Computed values

Within r²SCAN, Sr$_{2}$SiGeH$_{12}$ in R$\bar{3}$m is found to have an atomic volume of 10 A^3/atom.
MgIn$_{2}$AlSn$_{2}$ in Ibam was studied in PET-OMat-S (machine-learned potential), where its bulk modulus equals 39 GPa.